Calculated properties

Q: What does r²SCAN give for the Ruddlesden–Popper TiLaKO4(100) surface (d_slab = 3.8 Å) (remark: doubtful: it includes the strain energy of another functional's geometry)?
A: The surface energy is 0.79 J/m2.